PBEsol run on Ti4Co3IrP4 (space group P-43m) finished: photon energy at which the absorption coefficient reaches 10 μm⁻¹ = 2.072 eV, reflectance R at λ = 589 nm = 52.01 %, RI at 589 nm = 6.118, RI at 193 nm = 1.966, extinction coefficient κ (λ = 193 nm) = 2.322
PBEsol run on AuAlSnSe4 (space group I-4) finished: photon energy at which the absorption coefficient reaches 10 μm⁻¹ = 1.289 eV, reflectance R at λ = 589 nm = 27.93 %, RI at 589 nm = 3.140, extinction coefficient κ (λ = 589 nm) = 0.536, RI at 193 nm = 1.906, extinction coefficient κ (λ = 193 nm) = 1.980
HSE06 run on Al1 Lu1 O8 Ta2 (space group P2) finished: photon energy at which the absorption coefficient reaches 10 μm⁻¹ = 5.875 eV, reflectance R at λ = 589 nm = 13.26 %, RI at 589 nm = 2.146, extinction coefficient κ (λ = 589 nm) = 0.000, RI at 193 nm = 3.158, extinction coefficient κ (λ = 193 nm) = 0.813
HSE06 run on Li2YSbS4 (space group I-4m2) (remark: doubtful: the k-mesh, or the interpolation on it, may be too coarse) finished: photon energy at which the absorption coefficient reaches 10 μm⁻¹ = 0.215 eV, reflectance R at λ = 589 nm = 80.35 %, RI at 589 nm = 0.950, extinction coefficient κ (λ = 589 nm) = 3.941
ωB97X run on Bi2 Ca2 Se1 Sr2 (space group I4/mmm), P = 1 GPa finished: photon energy at which the absorption coefficient reaches 10 μm⁻¹ = 4.739 eV, reflectance R at λ = 589 nm = 17.17 %, RI at 589 nm = 2.415, extinction coefficient κ (λ = 589 nm) = 0.000, RI at 193 nm = 2.927, extinction coefficient κ (λ = 193 nm) = 1.845
r²SCAN run on Fr2PtF6 (space group Fm-3m) finished: photon energy at which the absorption coefficient reaches 10 μm⁻¹ = 5.492 eV, reflectance R at λ = 589 nm = 5.946 %, RI at 589 nm = 1.645, extinction coefficient κ (λ = 589 nm) = 0.000, RI at 193 nm = 2.270, extinction coefficient κ (λ = 193 nm) = 0.004
revM11 run on Al2 As2 O1 Rb2 (space group C2/m) finished: photon energy at which the absorption coefficient reaches 10 μm⁻¹ = 7.434 eV, reflectance R at λ = 589 nm = 9.876 %, RI at 589 nm = 1.917, extinction coefficient κ (λ = 589 nm) = 0.000, RI at 193 nm = 2.312, extinction coefficient κ (λ = 193 nm) = 0.000
rev-vdW-DF2 run on Mg2 O6 Sn3 Zn1 (space group Pm) finished: photon energy at which the absorption coefficient reaches 10 μm⁻¹ = 2.070 eV, reflectance R at λ = 589 nm = 27.52 %, RI at 589 nm = 3.100, extinction coefficient κ (λ = 589 nm) = 0.545, RI at 193 nm = 1.590, extinction coefficient κ (λ = 193 nm) = 1.263
DD-RSH-CAM run on Cs1 La2 O4 Rb1 (space group P-6m2), under uniaxial strain of -3% in the [1-100] direction, other dimensions fixed finished: photon energy at which the absorption coefficient reaches 10 μm⁻¹ = 6.698 eV, reflectance R at λ = 589 nm = 8.807 %, RI at 589 nm = 1.844, extinction coefficient κ (λ = 589 nm) = 0.000, RI at 193 nm = 2.254, extinction coefficient κ (λ = 193 nm) = 0.099
LAK run on chalcopyrite CdGeP2 (space group I-42d) finished: photon energy at which the absorption coefficient reaches 10 μm⁻¹ = 2.286 eV, reflectance R at λ = 589 nm = 34.02 %, RI at 589 nm = 3.786, extinction coefficient κ (λ = 589 nm) = 0.214, RI at 193 nm = 1.649, extinction coefficient κ (λ = 193 nm) = 2.434; vs expt.: refractive index = 3.15 (chalcopyrite, at 10600 nm)
r²SCAN run on bismuth oxytelluride (space group I4/mmm) finished: photon energy at which the absorption coefficient reaches 10 μm⁻¹ = 1.675 eV, reflectance R at λ = 589 nm = 40.62 %, RI at 589 nm = 4.313, extinction coefficient κ (λ = 589 nm) = 0.908, RI at 193 nm = 1.247, extinction coefficient κ (λ = 193 nm) = 1.945
HSE06+D3 run on Al1 As1 S1 Si1 (space group P3m1), ε_biax = +1% in the (0001) plane, all other strains zero finished: photon energy at which the absorption coefficient reaches 10 μm⁻¹ = 3.276 eV, reflectance R at λ = 589 nm = 22.61 %, RI at 589 nm = 2.813, extinction coefficient κ (λ = 589 nm) = 0.000, RI at 193 nm = 2.339, extinction coefficient κ (λ = 193 nm) = 1.921
r2SCANh run on Al2 As6 Ga1 In3 (space group Cm), +2.4% equibiaxial strain in (001) finished: photon energy at which the absorption coefficient reaches 10 μm⁻¹ = 2.306 eV, reflectance R at λ = 589 nm = 33.00 %, RI at 589 nm = 3.674, extinction coefficient κ (λ = 589 nm) = 0.295, RI at 193 nm = 1.581, extinction coefficient κ (λ = 193 nm) = 2.704
r²SCAN run on BiFeO3 (space group R-3c) finished: photon energy at which the absorption coefficient reaches 10 μm⁻¹ = 1.959 eV, reflectance R at λ = 589 nm = 31.76 %, RI at 589 nm = 3.461, extinction coefficient κ (λ = 589 nm) = 0.621, RI at 193 nm = 1.822, extinction coefficient κ (λ = 193 nm) = 1.946; vs expt.: BiFeO3 (R3c): refractive index = 3.22 (at 600 nm, 298 K, polycrystalline film, graded-index model, spectroscopic ellipsometry)
PBE0-1/3 run on SnGe2SiO8 (space group P-4) finished: photon energy at which the absorption coefficient reaches 10 μm⁻¹ = 7.211 eV, reflectance R at λ = 589 nm = 4.845 %, RI at 589 nm = 1.565, extinction coefficient κ (λ = 589 nm) = 0.000, RI at 193 nm = 1.794, extinction coefficient κ (λ = 193 nm) = 0.000
HSE06 run on Ca3 Mg1 N2 P2 Zn2 (space group Pm) finished: photon energy at which the absorption coefficient reaches 10 μm⁻¹ = 2.817 eV, reflectance R at λ = 589 nm = 26.58 %, RI at 589 nm = 3.127, extinction coefficient κ (λ = 589 nm) = 0.059, RI at 193 nm = 1.735, extinction coefficient κ (λ = 193 nm) = 1.880